According to PET-MAD-S 1.6 (machine-learned potential), orthorhombic Sr4SeS2Te (Pmmm, #47) has a G_VRH of 30.22 GPa, a Hill Young's modulus EH of 74.07 GPa, a Poisson's ratio (Voigt–Reuss–Hill average) of 0.225, an aggregate compressional wave velocity VP of 4.517 km s⁻¹, a transverse elastic wave velocity in the polycrystal of 2.689 km s⁻¹ and a Debye temperature from elastic constants of 282.6 K.
According to Stillinger-Weber (force field), Zn2HgSeTe2 (Cm) has a G_VRH of 21.85 GPa, a Hill Young's modulus EH of 58.23 GPa, a Poisson's ratio (Voigt–Reuss–Hill average) of 0.333, an aggregate compressional wave velocity VP of 3.639 km s⁻¹, a transverse elastic wave velocity in the polycrystal of 1.822 km s⁻¹ and a Debye temperature from elastic constants of 200.4 K.
At the PET-OMAD-S (machine-learned potential) level, pyrite-type Ir3Te8 (R-3, #148) shows a G_VRH of 51.24 GPa, a Hill Young's modulus EH of 126.6 GPa, an elastic tensor component C11 of 143.0 GPa, an elastic tensor component C12 of 45.69 GPa, an elastic tensor component C13 of 51.59 GPa and an elastic tensor component C33 of 134.2 GPa.
At the PET-OMat-S (machine-learned potential) level, K2NaI3 (Immm) shows a G_VRH of 6.00 GPa, a Hill Young's modulus EH of 15.31 GPa, a Poisson's ratio (Voigt–Reuss–Hill average) of 0.276, an aggregate compressional wave velocity VP of 2.486 km s⁻¹, a transverse elastic wave velocity in the polycrystal of 1.383 km s⁻¹ and a Debye temperature from elastic constants of 131.4 K.
According to PBEsol, In5As3Sb2 (I-4m2) has a G_VRH of 23.26 GPa, a Hill Young's modulus EH of 60.38 GPa, an elastic tensor component C11 of 85.79 GPa, an elastic tensor component C12 of 24.90 GPa, an elastic tensor component C13 of 39.45 GPa and an elastic tensor component C33 of 68.68 GPa.
At the MACE-MPA-0 (machine-learned potential) level, hexagonal Mn3Pb (P63/mmc, #194) shows a G_VRH of 42.57 GPa, a Hill Young's modulus EH of 63.74 GPa, an elastic tensor component C11 of 74.99 GPa, an elastic tensor component C12 of -2.92 GPa, an elastic tensor component C13 of -23.24 GPa and an elastic tensor component C33 of 77.12 GPa.
According to PET-OMat-S (machine-learned potential), monoclinic PbMg4S3Se2 (C2/m, #12) has a G_VRH of 33.43 GPa, a Hill Young's modulus EH of 82.61 GPa, a Poisson's ratio (Voigt–Reuss–Hill average) of 0.235, an aggregate compressional wave velocity VP of 4.686 km s⁻¹, a transverse elastic wave velocity in the polycrystal of 2.756 km s⁻¹ and a Debye temperature from elastic constants of 329.2 K.
At the PET-OMAD-S (machine-learned potential) level, monoclinic InGa4AsN3Sb (Cm, #8) shows a G_VRH of 45.77 GPa, a Hill Young's modulus EH of 118.9 GPa, a highest zone-center phonon frequency of the computed cell of 563.1 cm^-1, an enthalpy of mixing ΔH_mix from the Cm end members InGa4As4Sb and InGa4N4Sb of 96.80 meV atom⁻¹, a Poisson's ratio (Voigt–Reuss–Hill average) of 0.299 and an aggregate compressional wave velocity VP of 5.039 km s⁻¹.
According to MACE-MPA-0 (machine-learned potential), monoclinic ZnCd4SSeTe3 (Cm, #8) has a G_VRH of 15.07 GPa, a Hill Young's modulus EH of 40.01 GPa, a Poisson's ratio (Voigt–Reuss–Hill average) of 0.328, an aggregate compressional wave velocity VP of 3.320 km s⁻¹, a transverse elastic wave velocity in the polycrystal of 1.681 km s⁻¹ and a Debye temperature from elastic constants of 177.8 K.
According to MACE-MPA-0+D3(BJ) (machine-learned potential), tetragonal RbBe4As3 (P4/mmm, #123) has a G_VRH of 31.30 GPa, a Hill Young's modulus EH of 76.99 GPa, an elastic tensor component C11 of 124.0 GPa, an elastic tensor component C12 of 12.98 GPa, an elastic tensor component C13 of 27.71 GPa and an elastic tensor component C33 of 59.58 GPa.
According to SevenNet-l3i5 (machine-learned potential), tetragonal TaNb7Mo4 (I4/mmm, #139) has a G_VRH of 20.76 GPa, a Hill Young's modulus EH of 60.17 GPa, a highest zone-center phonon frequency of the computed cell of 204.4 cm^-1, an enthalpy of mixing ΔH_mix from the P4/mmm end members Ta2Mo and Nb2Mo of 4.573 meV atom⁻¹, a Poisson's ratio (Voigt–Reuss–Hill average) of 0.449 and an aggregate compressional wave velocity VP of 4.837 km s⁻¹.
According to PET-MAD-S 1.6 (machine-learned potential), triclinic Hg6S2Te3Se (P1, #1) has a G_VRH of 13.52 GPa, a Hill Young's modulus EH of 36.81 GPa, a highest zone-center phonon frequency of the computed cell of 244.0 cm^-1, an enthalpy of mixing ΔH_mix from the Cc end members Hg3SSe2 and Hg3STe2 of 3.155 meV atom⁻¹, a Poisson's ratio (Voigt–Reuss–Hill average) of 0.362 and an aggregate compressional wave velocity VP of 2.851 km s⁻¹.
According to MACE-MPA-0 (machine-learned potential), tetragonal Li2Cu (P4/mmm, #123) has a G_VRH of 12.03 GPa, a Hill Young's modulus EH of 31.56 GPa, an elastic tensor component C11 of 50.65 GPa, an elastic tensor component C12 of 13.07 GPa, an elastic tensor component C13 of 22.07 GPa and an elastic tensor component C33 of 36.23 GPa.
According to MACE-MPA-0 (machine-learned potential), La3P2Se (Immm) has a G_VRH of 42.41 GPa, a Hill Young's modulus EH of 106.3 GPa, a Poisson's ratio (Voigt–Reuss–Hill average) of 0.254, an aggregate compressional wave velocity VP of 4.825 km s⁻¹, a transverse elastic wave velocity in the polycrystal of 2.773 km s⁻¹ and a Debye temperature from elastic constants of 302.0 K.
According to Stillinger-Weber (force field), rhombohedral Hg4ZnSSe4 (R3m, #160) has a G_VRH of 20.94 GPa, a Hill Young's modulus EH of 56.04 GPa, an elastic tensor component C11 of 92.14 GPa, an elastic tensor component C12 of 45.15 GPa, an elastic tensor component C13 of 39.50 GPa and an elastic tensor component C33 of 86.71 GPa.
At the PET-OMat-S (machine-learned potential) level, tetragonal HfRhPtMg (I-4m2, #119) shows a G_VRH of 60.30 GPa, a Hill Young's modulus EH of 160.7 GPa, an elastic tensor component C11 of 213.8 GPa, an elastic tensor component C12 of 112.4 GPa, an elastic tensor component C13 of 143.2 GPa and an elastic tensor component C33 of 215.8 GPa.
According to PBEsol, triclinic Mn3HgTe4 (P1, #1) has a G_VRH of 10.49 GPa, a Hill Young's modulus EH of 29.01 GPa, a maximum site-projected spin moment of 4.185 μ_B, a Poisson's ratio (Voigt–Reuss–Hill average) of 0.384, an aggregate compressional wave velocity VP of 3.038 km s⁻¹ and a transverse elastic wave velocity in the polycrystal of 1.320 km s⁻¹.
According to SevenNet-0 (machine-learned potential), orthorhombic Cu5Si (Cmmm, #65) has a G_VRH of 32.87 GPa, a Hill Young's modulus EH of 91.35 GPa, a Poisson's ratio (Voigt–Reuss–Hill average) of 0.390, an aggregate compressional wave velocity VP of 4.756 km s⁻¹, a transverse elastic wave velocity in the polycrystal of 2.023 km s⁻¹ and a Debye temperature from elastic constants of 298.1 K.
According to MACE-MPA-0 (machine-learned potential), Sr3BaS4 (Cmmm) has a G_VRH of 30.02 GPa, a Hill Young's modulus EH of 73.81 GPa, a Poisson's ratio (Voigt–Reuss–Hill average) of 0.230, an aggregate compressional wave velocity VP of 4.788 km s⁻¹, a transverse elastic wave velocity in the polycrystal of 2.837 km s⁻¹ and a Debye temperature from elastic constants of 303.1 K.
According to PET-OMat-S+D3(BJ) (machine-learned potential), rhombohedral KNa2Au3SbP (R3m, #160) has a G_VRH of 13.06 GPa, a Hill Young's modulus EH of 34.87 GPa, an elastic tensor component C11 of 51.70 GPa, an elastic tensor component C12 of 27.83 GPa, an elastic tensor component C13 of 24.60 GPa and an elastic tensor component C33 of 59.00 GPa.
According to PET-OMat-S (machine-learned potential), tetragonal YRuIrSi2 (I-4m2, #119) has a G_VRH of 93.91 GPa, a Hill Young's modulus EH of 236.4 GPa, an elastic tensor component C11 of 295.8 GPa, an elastic tensor component C12 of 117.7 GPa, an elastic tensor component C13 of 96.99 GPa and an elastic tensor component C33 of 260.9 GPa.
According to MACE-MPA-0 (machine-learned potential), TiRu3C (Pm-3m) has a G_VRH of 105.7 GPa, a Hill Young's modulus EH of 282.4 GPa, an elastic tensor component C11 of 512.4 GPa, an elastic tensor component C12 of 173.3 GPa, an elastic tensor component C44 of 76.33 GPa and a Poisson's ratio (Voigt–Reuss–Hill average) of 0.336.
At the PET-OMAD-S (machine-learned potential) level, tetragonal Ga7PSb6 (I-4m2, #119) shows a G_VRH of 27.82 GPa, a Hill Young's modulus EH of 70.72 GPa, an elastic tensor component C11 of 94.63 GPa, an elastic tensor component C12 of 21.64 GPa, an elastic tensor component C13 of 38.50 GPa and an elastic tensor component C33 of 76.96 GPa.
At the LDA level, Sr2CuO2I (R-3m) shows a G_VRH of 20.60 GPa, a Hill Young's modulus EH of 55.15 GPa, an elastic tensor component C11 of 91.99 GPa, an elastic tensor component C12 of 46.26 GPa and an elastic tensor component C13 of 36.45 GPa.
At the PBEsol level, monoclinic CsRbLi2BrCl3 (Cm, #8) shows a G_VRH of 8.38 GPa, a Hill Young's modulus EH of 21.75 GPa, a highest zone-center phonon frequency of the computed cell of 360.0 cm^-1, an enthalpy of mixing ΔH_mix from the Amm2 end members CsRbLi2Br4 and CsRbLi2Cl4 of 8.375 meV atom⁻¹, a Poisson's ratio (Voigt–Reuss–Hill average) of 0.298 and an aggregate compressional wave velocity VP of 3.099 km s⁻¹.
At the r²SCAN level, monoclinic AlIn3P3As (Pm, #6) shows a G_VRH of 36.05 GPa, a Hill Young's modulus EH of 92.38 GPa, a Poisson's ratio (Voigt–Reuss–Hill average) of 0.281, a calculated Vickers hardness (empirical relation) of 5.444 GPa and an aggregate compressional wave velocity VP of 5.133 km s⁻¹.
According to CHGNet 0.3.0 (machine-learned potential), monoclinic SrGeNb2O8 (C2/m, #12) has a G_VRH of 20.32 GPa, a Hill Young's modulus EH of 53.13 GPa, a Poisson's ratio (Voigt–Reuss–Hill average) of 0.307, an aggregate compressional wave velocity VP of 4.190 km s⁻¹, a transverse elastic wave velocity in the polycrystal of 2.210 km s⁻¹ and a Debye temperature from elastic constants of 293.4 K.
According to SevenNet-0 (machine-learned potential), trigonal CsGeO6I (P312, #149) has a G_VRH of 20.16 GPa, a Hill Young's modulus EH of 51.95 GPa, an elastic tensor component C11 of 129.4 GPa, an elastic tensor component C12 of 57.62 GPa, an elastic tensor component C13 of 12.78 GPa and an elastic tensor component C33 of 35.64 GPa.
At the EAM (force field) level, orthorhombic Ag4Al (Immm, #71) shows a G_VRH of 29.96 GPa, a Hill Young's modulus EH of 81.51 GPa, a Poisson's ratio (Voigt–Reuss–Hill average) of 0.360, an aggregate compressional wave velocity VP of 3.903 km s⁻¹, a transverse elastic wave velocity in the polycrystal of 1.824 km s⁻¹ and a Debye temperature from elastic constants of 238.2 K.
At the PBEsol level, monoclinic SrAlSiO4F (C2/c, #15) shows a G_VRH of 61.15 GPa, a Hill Young's modulus EH of 158.9 GPa, a highest zone-center phonon frequency of the computed cell of 921.7 cm^-1, a Poisson's ratio (Voigt–Reuss–Hill average) of 0.300, an aggregate compressional wave velocity VP of 7.223 km s⁻¹ and a transverse elastic wave velocity in the polycrystal of 3.863 km s⁻¹.
According to MACE-MPA-0 (machine-learned potential), Ta2W3C5 (Amm2) has a G_VRH of 186.0 GPa, a Hill Young's modulus EH of 484.8 GPa, a Poisson's ratio (Voigt–Reuss–Hill average) of 0.303, an aggregate compressional wave velocity VP of 6.614 km s⁻¹, a transverse elastic wave velocity in the polycrystal of 3.515 km s⁻¹ and a Debye temperature from elastic constants of 530.1 K.
According to PBEsol, cubic Rb2CaCdF6 (Fm-3m, #225) has a G_VRH of 25.46 GPa, a Hill Young's modulus EH of 66.51 GPa, an elastic tensor component C11 of 112.9 GPa, an elastic tensor component C12 of 29.25 GPa and an elastic tensor component C44 of 18.06 GPa.